{"compound": "orthorhombic Cu₂SeSO₈", "space_group": "Amm2", "method": "PBE+U", "remark": "doubtful: it includes the strain energy of another functional's geometry", "energy of mixing ΔE_mix (reference states: CuSeO₄ and CuSO₄, both in space group Cmcm) [meV atom⁻¹]": 4.832}
{"compound": "Y₂O₃", "system": "(0001) slab, about 10 Å thick, with gallium in place of the outermost yttrium", "method": "WC", "E_vac − E_CBM [eV]": 2.63}
{"compound": "Ag", "space_group": "Fm-3m", "method": "r²SCAN", "lattice constant a [Å]": 4.103, "experiment": "a = 4.09 Å (fcc)"}
{"compound": "Sc3TiN4", "space_group": "Pm-3m", "system": "Ga substituting for Ti, 1 in 4", "method": "GGA-PBE", "lattice constant a [Å]": 4.445, "average distance from the dopant site to its 6 nearest neighbors [Å]": 2.260, "relative change in volume per atom [%]": 0.560}
{"compound": "trigonal InGaSb₂", "space_group": "P3m1", "system": "Cd_{In} center, site fraction 1/9", "method": "r2SCAN+rVV10", "substitution energy [eV]": 0.53}
{"compound": "rhombohedral Al₄C₂Si(112̄0) surface", "space_group": "R3̄m", "system": "5.3 Å thick film", "method": "PET-OMAD-S (machine-learned potential)", "E_surf [J m⁻²]": 1.42}
{"compound": "WMoO₄", "system": "two-dimensional crystal", "method": "r²SCAN", "E_vac − E_CBM [eV]": 5.51}
{"compound": "PtPb", "system": "(101̄0) slab, about 11 Å thick, with tin in place of the outermost lead", "method": "GGA-PBEsol", "calculated VBM–CBM gap [eV]": 0.00}
{"compound": "InGa", "space_group": "Pm-3m", "system": "(110) surface, 12.5 Å film", "method": "LDA (VWN)", "calculated VBM–CBM gap [eV]": 0.00}
{"compound": "cubic Si₄Ge₃C", "space_group": "P4̄3m", "method": "GFN1-xTB (tight binding)", "electronic DOS in a window of about ±0.4 eV centered on the Fermi energy [states/eV per atom]": 0.155}
{"compound": "monoclinic Hf₃ZrSe₃STe₄", "space_group": "Cm", "method": "MACE-MPA-0 (machine-learned potential)", "remark": "doubtful: it includes the strain energy of another functional's geometry", "energy of mixing ΔE_mix (reference states: Hf₃ZrSe₄Te₄ and Hf₃ZrS₄Te₄, both in space group Cm) [meV atom⁻¹]": -1.768}
{"compound": "trigonal Cd₂HgS₂Se", "space_group": "P3m1", "method": "PET-OMAD-S (machine-learned potential)", "mean atomic volume [Å3/atom]": 26.0}